DFT results

* MgSiSr (space group Pnma), Sc_Sr defect, 1 in 16: vdW-DF-cx (remark: doubtful) net spin magnetisation per cell 0.001 Bohr magnetons, maximum local spin moment 0.000 Bohr magnetons
* MnO4Pd (space group P2_1/c), Ag_Pd defect, 1 in 6: r2SCAN+rVV10 net spin magnetisation per cell 1 Bohr magnetons, maximum local spin moment 2.531 Bohr magnetons
* Ba3Hf2MnO9 (space group P-3m1), neutral Va_Ba defect (site 2 of 2), 30-atom cell: BEEF-vdW net spin magnetisation per cell 4.007 Bohr magnetons, maximum local spin moment 2.394 Bohr magnetons
* S6Se2Sn3V (space group Cm), neutral Cu_i defect, 24-atom cell: DFT (LDA) net spin magnetisation per cell 2.991 Bohr magnetons, maximum local spin moment 1.387 Bohr magnetons
* W2MoSe2Te4 (space group P-6m2), neutral W-on-Te antisite (site 2 of 2), 36-atom cell: DFT (LDA) (remark: doubtful) net spin magnetisation per cell 0.001 Bohr magnetons, maximum local spin moment 0.000 Bohr magnetons
* Br6CaPb2, neutral Va_Br defect (next to 1 Ca and 2 Pb) in a sheet, 27-atom cell: r2SCAN+rVV10 net spin magnetisation per cell 1 Bohr magnetons, maximum local spin moment 0.180 Bohr magnetons
* CrPd14V (space group P4/mmm), neutral Va_Pd defect (site 3 of 5), 32-atom cell: HSE12s (remark: doubtful) net spin magnetisation per cell 6.352 Bohr magnetons
* chalcopyrite AgGaS2 (space group I-42d), Mo substituting for Ga, 1 in 10: DFT (r2SCAN) net spin magnetisation per cell 1 Bohr magnetons, maximum local spin moment 0.635 Bohr magnetons
* SnGe3O8 (space group C2), Al substituting for Ge (site 2 of 2), 1 in 6: r2SCAN+D3(BJ)-ATM net spin magnetisation per cell 1 Bohr magnetons, maximum local spin moment 0.332 Bohr magnetons
* O7Si2SnZn (space group C2/c), Al_Zn defect, 1 in 4: DFT-PBEsol net spin magnetisation per cell 0.934 Bohr magnetons, maximum local spin moment 0.195 Bohr magnetons
* chalcopyrite MgP2Si, Na_Mg defect, 1 in 16: DFT-PBEsol (remark: doubtful: the moment doesn't fit the electron count, so bands are partly filled on this k-mesh) net spin magnetisation per cell 0.750 Bohr magnetons, maximum local spin moment 0.062 Bohr magnetons
* epsilon-InSe (space group P-6m2), Mn_In defect (site 1 of 2), 1 in 16: GAM net spin magnetisation per cell 4 Bohr magnetons, maximum local spin moment 4.205 Bohr magnetons
* InCrBF6 (space group P1), O substituting for F (site 4 of 6), 4.17% O: DFT (LDA) net spin magnetisation per cell 15 Bohr magnetons, maximum local spin moment 3.868 Bohr magnetons
* Al2AsB4N5 (space group R3), neutral Va_N defect (site 2 of 3), 48-atom cell: DFT (r2SCAN) net spin magnetisation per cell 1 Bohr magnetons, maximum local spin moment 0.119 Bohr magnetons
* Al2Cu3GaSe6 (space group C2), Sn_Al defect (site 1 of 3), 1 in 8: GAM (remark: doubtful) net spin magnetisation per cell 0.334 Bohr magnetons, maximum local spin moment 0.057 Bohr magnetons
* Ba2MnO6U (space group Fm-3m), neutral Va_Mn defect, 40-atom cell: DFT (r2SCAN) net spin magnetisation per cell 13 Bohr magnetons, maximum local spin moment 3.658 Bohr magnetons
* HgI4SnTl2 (space group C2/m), Mg_Tl defect, 25% Mg: TASK (remark: doubtful: the cells may differ in a second way, such as a distortion that only some of them made, so their differences needn't come from the stated change) net spin magnetisation per cell 1 Bohr magnetons, maximum local spin moment 0.352 Bohr magnetons
* Mg2Ni3O8 (space group C2/m), Rh_Ni defect (site 1 of 2), 1 in 6: DFT-PBEsol net spin magnetisation per cell 0.991 Bohr magnetons, maximum local spin moment 0.477 Bohr magnetons
* CrF5SZn (space group P1), Hg_Zn defect (4-fold site), 1 in 4: rMS-RPBEl net spin magnetisation per cell 12 Bohr magnetons, maximum local spin moment 2.864 Bohr magnetons
* LN-type O3SnZn, C_O defect, 1 in 24: AK13 net spin magnetisation per cell 1.999 Bohr magnetons, maximum local spin moment 0.819 Bohr magnetons
* BiInO4 (space group P2/c), neutral In_Bi defect, 24-atom cell: AM05 net spin magnetisation per cell 2 Bohr magnetons, maximum local spin moment 0.503 Bohr magnetons
* GeS3Tl2 (space group P-1), Nb_Ge defect, 1 in 6: rVV10 net spin magnetisation per cell 1 Bohr magnetons, maximum local spin moment 0.382 Bohr magnetons
* β-HgS (space group F-43m), Ir_Hg defect, 1 in 16: DFT (LDA) (remark: doubtful) net spin magnetisation per cell 1.06 Bohr magnetons, maximum local spin moment 0.455 Bohr magnetons
* O3PbSn (space group R-3c), In_Sn defect, 1 in 6: HLE16 net spin magnetisation per cell 1 Bohr magnetons, maximum local spin moment 0.143 Bohr magnetons